Pb4SSeTe2 (P2/m), V_Pb[0] defect (next to 2 S, 1 Se and 3 Te), 32-atom cell, μ_i = μ_i(pure element) / MS1 (remark: doubtful: it includes the strain energy of another functional's geometry) / energy of formation 2.06 eV
Nb2VC2, (001) film, about 11 Å thick (on the ordered crystal's own axes), with Cr for the outermost V / r2SCAN meta-GGA (remark: doubtful) / E_vac − E_F 3.85 eV
PtCoRh4Al6 intermetallic (Amm2) / HSE06 hybrid DFT (remark: doubtful: it includes the strain energy of another functional's geometry) / enthalpy of mixing ΔH_mix from the Cmmm end members PtCo5Al6 and PtRh5Al6 31.39 meV per atom
YNi2Ga intermetallic (R-3m), (11-20) facet, 12.3 Å thick layer / rev-vdW-DF2 (remark: doubtful: it includes the strain energy of another functional's geometry) / surface energy per unit area 1.67 J m⁻²
In3GaAl2P6 (Cm), neutral P-on-Al antisite (site 2 of 2), 36-atom cell / HSE06 hybrid DFT / calculated largest energy gap near the Fermi level 0.702 eV / calculated E_gap (HOMO-LUMO) 0.688 eV
UPdIn (P-62m), Ni substituting for Pd (next to 6 In and 3 U), 16.7% Ni / optPBE-vdW / electronic density of states near the Fermi level (within about 0.4 eV) 2.021 states/eV per atom / spin polarization ratio near the Fermi energy 70.53 % / total spin magnetic moment of the cell 14.04 Bohr magnetons / maximum local spin moment 2.207 Bohr magnetons
PtIrGeSi3 (Cm) / HSE06 hybrid DFT / calculated VBM–CBM gap 0.00 eV
InCdAsS (R3m), (11-20) facet, 6.3 Å thick layer / DFT-LDA / E_vac − E_CBM 4.49 eV
calcium platinum fluoride CaPtF6 (R-3) / HSE06 hybrid DFT / calculated largest energy gap near the Fermi level 4.933 eV / calculated E_gap (HOMO-LUMO) 4.933 eV
Zr4Cu3 intermetallic (I4/mmm), (100) facet, 8.0 Å thick layer / DFT (PBEsol) / surface energy per unit area 2.08 J m⁻²
vanadium tungsten molybdenum telluride V2WMoTe8 (Pmm2), Se_Te defect (next to 2 Mo and 1 V), 1 out of 16 / PBEsol+DMFT / largest screened d-shell local moment in the paramagnetic phase 0.733 Bohr magnetons / largest instantaneous d-shell moment m_inst 2.033 Bohr magnetons
calcium rhodium nitride Ca2RhN2 (I4/mmm), (001) facet, 18.4 Å thick layer / DFT (PBEsol) / electronic density of states near the Fermi level (within about 0.2 eV) 0.720 states/eV per atom
TiMoAl4 intermetallic (Imma) / DFT (PBEsol) / magnetization M 0.01 μ_B/atom
VMo4 intermetallic (R-3m), Zr_V defect, 1 out of 7 / DFT (PBEsol) / electronic density of states near the Fermi level (within about 0.4 eV) 0.566 states/eV per atom
tantalum nickel aluminum germanide TaNi2AlGe2 (I4mm) / BEEF-vdW (remark: doubtful: the cell and its end members may not have kept one structure) / enthalpy of mixing ΔH_mix from the P4/mmm end members TaNi2Al3 and TaNi2Ge3 -5.325 meV per atom
TiBr2I (Cmcm) / rev-vdW-DF2 (remark: doubtful: the cell's symmetry or starting geometry may have kept it from a lower structure) / magnetization M 0.04 μ_B/atom
Ga2In6TeSe7, 2D form / r2SCAN-L / calculated largest energy gap near the Fermi level 1.750 eV / calculated E_gap (HOMO-LUMO) 1.750 eV
TiPtIn intermetallic (P-62m) / BEEF-vdW / average volume per atom 18.2 Å^3/atom
hafnium zirconium oxide HfZrO (P3m1) / PBEsol+U / electronic density of states near the Fermi level (within about 0.4 eV) 0.315 states/eV per atom
Ni3PdGeSi3 (R3) / SG4 / electronic density of states near the Fermi level (within about 0.4 eV) 0.400 states/eV per atom
tungsten aluminum oxide WAlO4 (Cmmm), Sn_W defect, 1 out of 4 / r2SCAN meta-GGA / electronic density of states near the Fermi level (within about 0.4 eV) 0.006 states/eV per atom
HgInAu5AgMg4 (P2/m) / DFT (PBEsol) / electronic density of states near the Fermi level (within about 0.4 eV) 0.251 states/eV per atom / ω_max(Γ) of the simulation cell 258.6 cm⁻¹ / enthalpy of mixing ΔH_mix from the P2/m end members Mg4Ag6InHg and Mg4Au6InHg -12.94 meV per atom
vanadium selenide VSe5 (Cmcm), 2D form, 1L nanosheet / rVV10 / enthalpy of formation -0.20 eV atom⁻¹
Ca3Cu7MgZn intermetallic (R3m) / DFT (PBEsol) / average volume per atom 16.5 Å^3/atom